First-principles data

| compound | space group | system | method | result | expt. |
|---|---|---|---|---|---|
| Ni2InTe | No. 57 | - | r2SCAN meta-GGA | calculated band gap 0.0 eV | - |
| Se (elemental selenium) | No. 221 | (111) surface plane, 6.4 Å film | WC | surface energy 0.8 J/m² | Se (P3121): mean surface energy 0.291 J/m² (sessile drop) |